DFT results

| Compound | Case | Functional | Remark | Highest harmonic wavenumber of the defect's atoms, with the host held [cm-1] | Bader charge of that N [e] |
|---|---|---|---|---|---|
| one N atom replacing one O atom in a-InGaZnO₄ cooled at a rate of 270 K ps⁻¹ | charge -1, as a nitride ion, with N bonded to Ga at 1.93 Å, Zn at 1.96 Å, In at 2.12 Å, In at 2.23 Å | r2SCAN | a learned potential made the glass | 652 | -1.59 |